DFT results

According to HSE06, SSe8 (C2, No. 5) has a theoretical band gap of 1.74 eV.